formula, system, theory, remark, result
"initially bare hexagonal La2O3(0001), after replacing 0.8 O per nm² by 2 Cl each", "reaction O(surface) + 2 HCl(g) → 2 Cl(surface) + H2O(g), 1.20 nm² cell", HSE06//r²SCAN+rVV10, not checked against measurements, average ΔE of reaction over the coverage range from zero to the present coverage -2.54 eV
"S-adsorbed Nb(110) (θ = 1.1 S/nm², initially adsorbate-free surface)", "reaction 1/2 S2(g) → S(surface), surface area of 0.92 nm² per cell", r²SCAN+rVV10, this method missed its lab check, average ΔE of reaction over the coverage range from zero to the present coverage -4.43 eV
"rearranged form of bare β-Si3N4(0001), after adsorbing 5.3 H per nm²", "reaction 1/2 H2(g) → H(surface), 1.50 nm² cell", HSE06//r²SCAN+rVV10, "not checked against measurements; a rebuilt layer, which a real surface needn't reach; its edge-sharing tetrahedra may be unusually reactive", average ΔE of reaction over the coverage range from zero to the present coverage -1.34 eV; average reaction energy from 4.0 per nm² to this coverage -1.03 eV
"Si(100)-p(2×2) + 10.2 N/nm², adsorbed on the bare buckled-dimer surface", "reaction N(g) → N(surface), surface area of 1.18 nm² per cell", RPBE//r²SCAN+rVV10, "r2SCAN+rVV10 missed its lab check on metals; a rebuilt layer, which a real surface needn't reach", average ΔE of reaction over the coverage range from zero to the present coverage -6.03 eV